Simulation summary

Compound  Space group  Method  Remark  Energy of mixing from TiIrNi2Ge2 and HfIrNi2Ge2 in the P4mm structure [meV/atom]
tetragonal ordered Hf₀.₅Ti₀.₅IrNi₂Ge₂  I4mm  PBEsol  doubtful: the cell and its end members may not have kept one structure  3.748